DFT results

Q: What does PET-OMAD-S (machine-learned potential) give for Y6WSe12 (space group R-3)?
A: The lowest optical phonon frequency at Γ (imaginary shown as negative) is -57.79 1/cm.

Q: What does r²SCAN+rVV10 give for Sb2STe2 (space group No. 10) (-2% [010] uniaxial strain)?
A: The volume per atom is 30.0 Å³/atom.

Task: estimate the GFN1-xTB (tight binding) result for ordered Si0.3Ge0.7 (space group No. 119) (+1.6% [100] uniaxial strain).
Answer: strain energy per atom 1.831 meV/atom and uniaxial stress σ (positive in tension) 1.529 GPa

Q: What does GGA-PBEsol give for CoNi2Ge (space group P4/mmm) (on the lattice of CoNi2Sn)?
A: The average distance from each atom to its closest neighbor is 2.578 Å and the mean bond length between the Ge site and its 12 nearest neighbours is 2.599 Å.